Calculated properties

Within r2SCAN ΔSCF on HSE06 geometries, an Al atom (bonded to 4 O at 1.72 to 2.02 Å; 1.8 Å from the defect's centre; 1.6 Å into the amorphous Al2O3 from the interface) at an O vacancy (charge 0; 1.9 Å into the amorphous Al2O3 from the interface) in a stack of HfO2 on Al2O3 (both amorphous) (remark: atoms' shifts narrowly missed their lab check; one small model of the interface; the frozen core made Al's shifts 12% off in test molecules) is found to have an Al 2p core-level shift with respect to the mean binding energy in the interior of a-Al2O3 without the defect of -1.13 eV.